First-principles data

| compound | symmetry | case | functional | remark | E_surf [J m-2] |
|---|---|---|---|---|---|
| hexagonal ordered Zr0.5Ti0.5B2(11-20) surface | P6/mmm | 7.7 Å thick film | r²SCAN+D3(BJ) | - | 4.23 |
| tetragonal ordered Zr0.2Ti0.8(101) surface | I4/m | 10.5 Å thick film | DFT-PBEsol | - | 2.04 |
| monoclinic MgPb4Se5(110) surface | C2/m | 12.0 Å thick film | DFT-r2SCAN | - | 0.40 |
| rhombohedral BaNi3(11-20) surface | R-3m | 8.1 Å thick film | DFT-HSE06 | doubtful: it includes the strain energy of another functional's geometry | 1.12 |